Calculated properties

compound & space group & system & method & remark & result \\
\hline
alpha-quartz SiO2 & - & Si self-interstitial, charge +1, spin 1/2, about C1 symmetry, nucleus: Si with 2 O at 1.61 to 1.85 Å and 1 Si at 2.30 Å, part of the defect and with the most spin & PBEsol on HSE06 geometries & the state is in doubt & net spin on the atom (in its Voronoi cell) 0.546 electrons \\
diamond cubic Si & Fd-3m & Sc on Si's site, charge 0, spin 1/2, about Cs symmetry, nucleus: Si with 4 Si at 2.32 to 2.36 Å, 2.32 Å from the atom with the most spin, mean of 2 alike & PBEsol on HSE06 geometries & sensitive to the k-mesh & net spin on the atom (in its Voronoi cell) 0.018 electrons \\
β-Si3N4 & - & Cr substituting for Si, charge +1, spin 1/2, about Cs symmetry, nucleus: Si with 4 N at 1.72 to 1.76 Å, 3.11 Å from the atom with the most spin, mean of 2 alike & r2SCAN on HSE06 geometries & - & net spin on the atom (in its Voronoi cell) 0.003 electrons \\
monoclinic HfO2 & P21/c & La on Hf's site next to interstitial H, charge +1, spin 1/2, about C1 symmetry, nucleus: Hf with 7 O at 2.02 to 2.28 Å, 3.91 Å from the atom with the most spin & r2SCAN on HSE06 geometries & - & net spin on the atom (in its Voronoi cell) 0.004 electrons \\
4H-SiC & P63mc & Si on C's site, 4H polytype, charge +1, spin 1/2, on the quasi-cubic site of C, about C1 symmetry, nucleus: Si with 3 C at 1.85 to 1.87 Å and 1 Si at 2.22 Å, 2.22 Å from the atom with the most spin & HSE06 & - & net spin on the atom (in its Voronoi cell) 0.105 electrons; net s spin on the atom (in its PAW sphere) 0.001 electrons; net p spin on the atom (in its PAW sphere) 0.051 electrons; net d spin on the atom (in its PAW sphere) 0.014 electrons \\
ordered Hf0.5Zr0.5O2 & Pc, monoclinic & defect pair of an O vacancy defect and F substituting for O, polar orthorhombic phase, Hf and Zr in alternate (001) planes, charge 0, spin 1/2, on the O site with 2 Hf and 1 Zr at a mean 2.11 Å and the O site with 2 Hf and 2 Zr at a mean 2.19 Å, about C1 symmetry, nucleus: Hf with 5 O at 2.09 to 2.22 Å and 1 F at 2.19 Å, 3.21 Å from the atom with the most spin & PBEsol on HSE06 geometries & - & net spin on the atom (in its Voronoi cell) 0.167 electrons \\